DFT-r2SCAN gives tetragonal FePdTi2 (P4/mmm) a ⟨V_Bader⟩(Ti) of 10.4 Å3, a ⟨V_Bader⟩(Fe) of 16.9 Å3 and a ⟨V_Bader⟩(Pd) of 20.7 Å3. DFT-r2SCAN gives rhombohedral Ba3NaNbO6 (R-3c) a ⟨V_Bader⟩(Na) of 8.6 Å3, a ⟨V_Bader⟩(Ba) of 24.1 Å3, a ⟨V_Bader⟩(Nb) of 8.9 Å3 and a ⟨V_Bader⟩(O) of 15.4 Å3.